Calculations on Br1 Cl4 In1 K4 [Cm] ((001) biaxial strain, ε∥ = +2.4%, ε⊥ = 0) with AM05 yield a theoretical band gap of 3.34 eV.
Calculations on Ba2 Ge1 Se4 [P21/m] ((100) biaxial strain, ε∥ = +3%, ε⊥ = 0) with BEEF-vdW yield a theoretical smallest direct gap of 1.656 eV.
Measurements on unstrained Cu2ZnGeS4 (stannite, I-42m) find a band gap of 2.25 eV (300 K, direct). Calculations on stannite Cu2ZnGeS4 [I-42m] (shear strain of +1.5% between the [001] and [100] directions) with PBEsol+D3(BJ) yield a theoretical smallest direct gap of 0.497 eV.
Calculations on ordered La4ScSbSe0.5S1.5 [C2/m] with DFT-LDA yield a density of states within about 0.4 eV of the Fermi level of 1.086 states/eV per atom.